Simulation summary

1. Cd3Sr2BaO6 (space group C2): r2SCAN formation energy from the elements -2.0 eV per atom